Simulation summary

SiO2 on Si0.75Ge0.25(001) pseudomorphic to Si, Si dangling bond (backed by two Si and one Ge, a model of the Pb1 centre) near the interface, 1.0 Å into the Si0.75Ge0.25 from interface 1, total charge -1, reaction: Si-H → bare Si + H in a nearby bond by DFT (r2SCAN) (remark: one path at one site in one model; the products have a lower arrangement; the same calculation in HSE06 missed its lab check) -> energy of the final state relative to the neutral passivated site alone and an electron at the conduction edge of Si0.75Ge0.25 2.46 eV